Computed values

As2 O6 V1 (P1)
functional: r2SCAN+U
ΔHf: -1.62 eV atom⁻¹

Hf1 O6 Ru1 Zn1 (P321)
functional: r2SCAN
ΔHf: -1.94 eV atom⁻¹

Ga2AlSbTe6 (P1)
functional: r2SCAN+rVV10
ΔHf: -0.33 eV atom⁻¹

Ir2 O7 Sn1 (P2₁/c)
functional: r2SCAN+rVV10
ΔHf: -1.12 eV atom⁻¹

Al4 Si3 (Pmma)
functional: r2SCAN
ΔHf: 0.07 eV atom⁻¹

Hf1 P1 Zn1 (Pnma)
functional: r2SCAN+rVV10
ΔHf: -0.62 eV atom⁻¹

Ir1 O5 Ta1 (P2₁/c)
functional: r2SCAN+rVV10
ΔHf: -1.92 eV atom⁻¹

Ga9 W1 (P4/nmm)
functional: r2SCAN
ΔHf: 0.05 eV atom⁻¹